Crystal & System & Method & Remark & Insertion energy of the intact molecule from the gas phase to a site beside the bond in the empty glass [eV] \\
\hline
amorphous SiC:H with a hydrogen content of 42 at.% (simulation cell Si$_{40}$C$_{44}$H$_{60}$) & reaction Si-H + HBr → Si-Br + H2 of one molecule with one Si-H bond, typical Si–H bond of 1.48 Å, attacked Si: 1 H, 1 C, 2 Si, leaving H: 1 Si & rev-vdW-DF2 on r2SCAN+rVV10 geometries & not checked against measurements; the glass is a bond-switching model; other bonds change too; the molecule is no longer intact at the start; includes a lasting rearrangement of the glass & -0.15 \\